Calculated properties

Crystal & Case & Theory & Remark & Result \\
\hline
a-Al$_2$O$_3$ (7.2 OH/nm²) & reaction OH* + HCOOH → O2CH* + H2O, 1.11 nm² supercell & ωB97M-V//r2SCAN+rVV10 & r2SCAN+rVV10 missed its lab check on barriers; one patch of a glass that a learned potential made; the slab has a lower form & transition-state energy relative to the separated reactants -1.16 eV; max ΔE‡ from a minimum on the path 0.16 eV \\
bare Ru(0001) & reaction HBpin → B(pin)* + H* (HBpin = pinacolborane), 1.01 nm² cell & RPBE//r2SCAN+rVV10 & r2SCAN+rVV10 missed its lab check on barriers; a higher saddle may lie on the way & transition-state energy relative to the separated reactants 0.04 eV; max ΔE‡ from a minimum on the path -0.02 eV \\
bare W(110) & reaction MoCl5 → MoCl4* + Cl* at a full inhibitor layer of trimethoxy(phenyl)silane (bound by SiPh(OMe)3 → SiC9H13O3* + ½ H2; 1.3 per nm²), less one molecule per cell,, 1.48 nm² cell & rev-vdW-DF2//r2SCAN+rVV10 & not checked against measurements; an unconfirmed saddle & transition-state energy relative to the separated reactants -6.15 eV; E$_a$ from the adsorbed state 0.11 eV; increase in TS energy caused by the inhibitor, relative to the uninhibited surface, each at its best site -0.01 eV \\
clean (110) facet of Mo & reaction MoCl5 → MoCl4* + Cl* at a full inhibitor layer of CF3COOH (bound by CF3COOH → C2OF3* + O* + ½ H2; 3.9 per nm²), 1.54 nm² supercell & r2SCAN+rVV10 & not checked against measurements; from a constrained structure, not a true saddle; the inhibitors move aside, over an unknown barrier & transition-state energy relative to the separated reactants -0.84 eV \\
a-SiO$_2$ (4.1 OH/nm²) & reaction O-H* + Ir(acac)3 → O-Ir(acac)2* + Hacac (Ir(acac)3 = tris(acetylacetonato)iridium) at a full inhibitor layer of (dimethylamino)trimethylsilane (bound by SiMe3(NMe2) + H* → SiC3H9* + C2H7N; 2.8 per nm²), 1.45 nm² supercell & optB88-vdW//r2SCAN+rVV10 & not checked against measurements; from a constrained structure, not a true saddle; one patch of a glass that a learned potential made; the slab has a lower form & transition-state energy relative to the separated reactants 3.54 eV \\
OSG (SiCOH) with one methyl group per Si atom (modeled as Si$_{22}$C$_{22}$O$_{33}$H$_{66}$) & reaction Si-O + HBr → Si-Br + H-O of one molecule with one Si-O bond, one typical bond, r = 1.63 Å, θ(Si–O–Si) = 148°, nearest neighbors of attacked Si: 3 O and 1 C, of leaving O: 2 Si & r2SCAN on r2SCAN+rVV10 geometries & barely checked against measurements; the glass is a bond-switching model; probably about 0.2 eV too low, to judge by coupled cluster on molecules & E(TS) − E(free molecule) − E(empty glass) 1.50 eV; E$_a$ (from the molecule's lowest state next to the bond) 1.45 eV \\
bare Cu(100) & reaction HfCl4 → HfCl3* + Cl* at a full inhibitor layer of (dimethylamino)trimethylsilane (bound by SiMe3(NMe2) → SiC5H14N* + ½ H2; 2.0 per nm²), 1.01 nm² cell & rev-vdW-DF2//r2SCAN+rVV10 & not checked against measurements; the inhibitors move aside, over an unknown barrier; the top may be a constrained point on the way into the layer & transition-state energy relative to the separated reactants 0.30 eV; increase in TS energy caused by the inhibitor, relative to the uninhibited surface, each at its best site 1.11 eV \\
amorphous Si$_3$N$_4$, surface groups: 4.3 NH$_2$/nm² + 4.3 NH/nm² & reaction [C2H3O2]* + Ru(cymene)(chd) → [C2H3O2]Ru(cymene)* + chd (Ru(cymene)(chd) = (1,3-cyclohexadiene)(p-cymene)ruthenium) at a full inhibitor layer of acetic acid (bound by AcOH + NH2* → C2H3O2* + NH3; 4.3 per nm²), less one molecule per cell,, 1.16 nm² supercell & optB88-vdW//r2SCAN+rVV10 & not checked against measurements; from a constrained structure, not a true saddle; its edge-sharing tetrahedra may be unusually reactive; one patch of a glass that a learned potential made; the slab has a lower form; the true top may be higher & transition-state energy relative to the separated reactants 1.80 eV; E$_a$ from the adsorbed state 3.13 eV \\
GeO$_2$ in the amorphous state & reaction Ge-O + HF → Ge-F + H-O of one molecule with one Ge-O bond, for cleavage of one 1.73 Å bond selected for a low transition-state energy, where the attacked Ge has 4 O neighbors and the departing O has 2 Ge neighbors, with an Ge–O–Ge angle of 130° & r2SCAN+rVV10 & barely checked against measurements; a learned potential made the glass; other bonds change too; probably about 0.2 eV too low, to judge by coupled cluster on molecules; the attacked bond doesn't fully break & E(TS) − E(free molecule) − E(empty glass) -0.28 eV; E$_a$ (from the molecule's lowest state next to the bond) 0.41 eV \\
TiN(100) (clean surface) & reaction [C4H10O3P]* + Ru(PhEt)(Et-chd) → [C4H10O3P]Ru(PhEt)* + Et-chd (Ru(PhEt)(Et-chd) = (1-ethyl-1,4-cyclohexadiene)(ethylbenzene)ruthenium) at a full inhibitor layer of butylphosphonic acid (bound by BuPO3H2 → PC4H10O3* + ½ H2; 5.6 per nm²), 1.78 nm² supercell & r2SCAN+rVV10 & not checked against measurements; from a constrained structure, not a true saddle & transition-state energy relative to the separated reactants 8.41 eV \\
a-HfO$_2$ (6.7 OH/nm²) & reaction [C5H7O2]* + HfCp(NMe2)3 → NMe2* + [C5H7O2]Hf(C5H5)(NMe2)2* (HfCp(NMe2)3 = (cyclopentadienyl)tris(dimethylamido)hafnium) at a full inhibitor layer of acetylacetone (enol) (bound by Hacac + OH* → C5H7O2* + H2O; 3.3 per nm²), 1.19 nm² supercell & ωB97M-V//r2SCAN+rVV10 & not checked against measurements; a higher saddle may lie on the way; from a constrained structure, not a true saddle; one patch of a glass that a learned potential made & transition-state energy relative to the separated reactants 1.21 eV; E$_a$ from the adsorbed state 2.09 eV \\
hydrogenated amorphous SiCN with 21 atomic percent hydrogen (simulated as Si$_{46}$N$_{32}$C$_{26}$H$_{28}$) & reaction Si-N + H2O → Si-OH + H-N of one molecule with one Si-N bond, lowest among the bonds of this kind examined & PBE0-D3(BJ) on r2SCAN+rVV10 geometries & barely checked against measurements; the glass is a bond-switching model; this glass's gap and easiest reactions may be those of defects; probably about 0.2 eV too low, to judge by coupled cluster on molecules & E(TS) − E(free molecule) − E(empty glass) 0.00 eV \\